r2SCAN gives an O atom (bonded to 2 In and 2 Zn; 3.88 Å from the defect) at interstitial H (charge -1; as a hydroxyl; nearest metals Zn at 2.7 Å, In at 2.7 Å, Ga at 3.0 Å, Ga at 3.1 Å and In at 3.2 Å) in low-density a-InGaZnO<sub>4</sub> (ρ = 5.24 g/cm³) (remark: not checked against measurements; a learned potential made the glass; metals trap two of the electrons, and in HSE06 such forms are almost never as stable as charge +1; includes a lasting rearrangement of the glass; without the cell's charged background, about 0.2 eV higher per unit of positive charge; with the core hole its sign may differ) an initial-state ΔBE(O 1s) vs. the O mean in the defect-free film of 0.05 eV and an initial-state O 1s core-level binding energy shift relative to the same atom in the defect-free structure of 0.11 eV.